DFT results

ωB97X-D3(BJ) gives the transition state of the gas-phase protolysis TaCp(CO)4 + N2H4 → Ta(NH2NH)(CO)4 + CpH (S = 0 pathway) an interatomic distance R(H-C) of the incipient bond of 1.30 Å and a MBO(H···C) for the bond being formed of 0.59.

ωB97X-D3(BJ) predicts that the transition state of the gas-phase protolysis Co(EtCp)2 + HCOOH → Co(EtCp)(HCOO) + EtCpH (doublet path; EtCpH: 1-ethylcyclopentadiene) has an interatomic distance R(H-C) of the incipient bond of 1.44 Å and a MBO(H···C) for the bond being formed of 0.44.

ωB97X-D3(BJ) gives the transition state of the gas-phase protolysis Rh(EtCp)(chd) + PH3 → Rh(PH2)(chd) + EtCpH (singlet path; EtCpH: 1-ethylcyclopentadiene, chd: 1,3-cyclohexadiene) an interatomic distance R(H-C) of the incipient bond of 1.38 Å and a MBO(H···C) for the bond being formed of 0.45.

ωB97X-D3(BJ) gives the transition state of the gas-phase protolysis Pt(MeCp)(CH3)2Cl + HCl → Pt(MeCp)(CH3)Cl2 + CH4 (step 2 of 2 on the singlet surface) a d(H–C) for the bond formed by the reaction of 1.13 Å and a H-C MBO (bond formed on reaction) of 0.80.

ωB97X-D3(BJ) gives the product complex of the gas-phase silylation Ir(cod)Cp + SiH4 → Ir(SiH3)(cod) + CpH (singlet; cod: 1,5-cyclooctadiene) a d(H–C) for the bond formed by the reaction of 1.10 Å and a H-C MBO (bond formed on reaction) of 0.95.

ωB97X-D3(BJ) predicts that the reactant complex of the gas-phase protolysis Pt(CH3)2CpF + HF → Pt(CH3)CpF2 + CH4 (in the singlet electronic state) has a d(H–C) for the bond formed by the reaction of 3.95 Å and a H-C MBO (bond formed on reaction) of 0.00.